Calculated properties

Pd-for-Ta substitution in amorphous Ta50N32O18, average over sites | PBEsol on r2SCAN geometries (remark: not checked against measurements; a learned potential made the glass; some hops differ from the host atom's; only 2 sites gave a value; sites were chosen for an easy hop of the host's atom) | binding energy to a neighbouring Ta vacancy (positive if they attract): -0.17 eV | activation energy of the vacancy hop relative to Ta's own (barrier difference less binding): 0.17 eV
Nb-for-Ta substitution in amorphous TaB2, average over sites | RPBE on r2SCAN geometries (remark: not checked against measurements; a learned potential made the glass; sites were chosen for an easy hop of the host's atom) | binding energy to a neighbouring Ta vacancy (positive if they attract): 0.00 eV | barrier to hop into a neighbouring Ta vacancy: 1.73 eV | activation energy of the vacancy hop relative to Ta's own (barrier difference less binding): -0.10 eV